{"compound": "hydrogen abstraction from HCOOH* by acac*, yielding HCOO* and Hacac*, on Ni(111)", "system": "Hacac: acetylacetone (enol), acac: acetylacetonate", "method": "harmonic transition-state theory on rev-vdW-DF2", "remark": "this method missed its lab check on barriers", "base-10 logarithm of the per-site forward rate constant in s⁻¹ at 200 °C and unit coverages": 12.7, "base-10 logarithm of the per-site forward rate constant in s⁻¹ at 300 °C and unit coverages": 12.6, "base-10 logarithm of the per-site forward rate constant in s⁻¹ at 400 °C and unit coverages": 12.5, "log10 of the backward rate constant in site⁻¹ s⁻¹ at 300 °C and unit coverages": 10.9}
{"compound": "baddeleyite-type HfO2", "system": "interstitial Ni atom, charge -1, spin 1/2, about C1 symmetry, nucleus: O with 1 Ni at 1.99 Å and 3 Hf at 2.12 to 2.16 Å, 1.99 Å from the atom with the most spin", "method": "HSE06", "remark": "this charge is never the stable one", "principal component of A(¹⁷O) with the smallest absolute value [MHz]": -1.33, "principal component of A(¹⁷O) with the second-largest magnitude [MHz]": -2.48, "largest-magnitude principal value of the ¹⁷O hyperfine tensor [MHz]": -7.21, "core-polarisation term of the isotropic ¹⁷O HFCC [MHz]": 1.03}
{"compound": "h-BN", "system": "Ga incorporated on the B sublattice", "method": "r2SCAN+rVV10", "dNN(Ga–N) at q = +1 [angstrom]": 1.80, "off-center displacement of Ga (charge state +1) [angstrom]": 1.13, "dNN(Ga–N) at q = 0 [angstrom]": 1.80, "off-center displacement of Ga (charge state 0) [angstrom]": 1.06, "dNN(Ga–N) at q = -2 [angstrom]": 1.90, "off-center displacement of Ga (charge state -2) [angstrom]": 1.04}
{"compound": "the aqueous cleavage of the Si-Ge bond of SiH3-GeH3 (a cluster model of SiGe) by water", "system": "3 further explicit waters, in pure water, direct path with no adduct", "method": "PBE0-D3(BJ)/SMD//B3LYP-D4", "remark": "this method missed its lab check; the change with temperature is unreliable; ωB97M-V's barriers for Ge and SiGe are far above those from measured etch rates", "log10 of the Eyring rate constant per bond (s⁻¹) in pure water at 80 °C": -3.2, "log10 of the Eyring rate constant per bond (s⁻¹) in pure water at 160 °C": -1.6}
{"compound": "Ti2AlC", "space_group": "#194", "system": "H diffusing interstitially, along [001], the slowest diffusion direction, tunneling neglected", "method": "r2SCAN+rVV10 + harmonic transition-state theory on rescaled r2SCAN geometries and vibrations", "remark": "not checked against measurements", "log10 of the diffusion coefficient in m²/s at 100 °C": -32.5, "log10 of the diffusion coefficient in m²/s at 400 °C": -20.2, "log10 of the diffusion coefficient in m²/s at 800 °C": -14.6, "activation energy for diffusion from the Arrhenius slope at 400 °C [eV]": 2.03, "log10 D0 (D0 in m²/s, T = 400 °C)": -5.0}
{"compound": "amorphous indium-zinc oxide (1:3 In:Zn)", "system": "O atom (bonded to 2 In and 2 Zn at 1.95 to 2.25 Å), pristine structure from quench run 1", "method": "LAK on r2SCAN geometries", "remark": "such values missed their lab check; a learned potential made the glass", "¹⁷O NMR quadrupolar coupling parameter C_Q [MHz]": 3.65}
{"compound": "the reaction CH2CHCHCH2* → CH2CHCCH2* + H* on Rh(211)", "method": "RPBE//rev-vdW-DF2", "energy barrier for the surface reaction from the adsorbed initial state [eV]": 1.15, "transition-state energy referenced to the vapor-phase reactant [eV]": -0.59}
{"compound": "acetylacetone enol adsorbed on a bare Mo(110) slab", "system": "intact molecule, surface coverage 0.89 nm^-2", "method": "vdW-DF2", "remark": "the same calculation in r2SCAN+rVV10 missed its lab check", "adsorption energy (negative if bound) [eV]": -1.44}
{"compound": "amorphous Al2O3 on amorphous In3GaZn2O8", "system": "O atom (bonded to 2 Al at 1.73 to 1.74 Å with an angle of 138°; 4.9 Å from the defect's centre; 1.8 Å into the amorphous Al2O3 from the interface) at an O vacancy (charge +2; 2.8 Å into the amorphous In3GaZn2O8 from the interface) in a stack", "method": "r2SCAN ΔSCF on HSE06 geometries", "remark": "atoms' shifts narrowly missed their lab check; one small model of the interface; includes a wider rearrangement of the stack; atoms move off their sites", "ΔBE (O 1s, same atom, with defect minus without) [eV]": 0.73}
{"compound": "amorphous In-Ga-Zn-O (In:Ga:Zn = 1:1:4)", "system": "H atom (neighbours Zn at 1.72 Å (which has 3 O), Zn at 1.76 Å (4 O); nearest O at 2.41 and 2.44 Å) at interstitial H (charge 0; as H on metal; nearest metals Zn at 1.7 Å, Zn at 1.8 Å, Ga at 3.1 Å, Ga at 3.2 Å and Zn at 3.7 Å)", "method": "HSE06 on r2SCAN geometries", "remark": "a learned potential made the glass; the structure isn't a minimum in HSE06; this form is never the stable one in HSE06", "¹H isotropic hyperfine coupling constant [MHz]": 740, "A_min(¹H) (hyperfine principal value of smallest magnitude) [MHz]": 737, "¹H A-tensor principal value (middle by absolute value) [MHz]": 739, "¹H hyperfine coupling tensor principal component (largest in magnitude) [MHz]": 743}
{"compound": "3C-SiC (space group F-43m) doped with 1.5×10²¹ cm⁻³ Ge occupying 3.12% of the Si sites", "system": "periodic neutral impurities, r2SCAN lattice of the undoped host, spin-orbit coupling neglected", "method": "LAK on r2SCAN geometries", "remark": "not checked against measurements", "VBM shift upon doping, with host-core alignment [eV]": 0.012, "band-unfolding weight of the VBM state [%]": 99, "VBM weight on Ge [%]": 1.4, "energy shift of the bottom of the conduction band on doping, with the cores of the host atoms lined up [eV]": 0.020, "spectral weight PKm(k) of the conduction band edge state [%]": 99, "fraction of the conduction band edge state on germanium [%]": 2.5}
{"compound": "a-InGaZnO4 at a low density of 5.24 g/cm³", "system": "Zn atom (bonded to 4 O; 3.47 Å from the defect) at an O vacancy holding one H (charge -1; as H on metal; the missing O was bonded to 1 In, 1 Ga and 1 Zn; nearest metals In at 1.5 Å, Ga at 1.7 Å, Zn at 1.9 Å, Zn at 3.4 Å and Zn at 3.4 Å)", "method": "r2SCAN", "remark": "such values missed their lab check; a learned potential made the glass; metals trap two of the electrons, and in HSE06 such forms are almost never as stable as charge +1", "⁶⁷Zn NQCC (C_Q) [MHz]": 20.3, "quadrupolar asymmetry parameter ηQ": 0.77}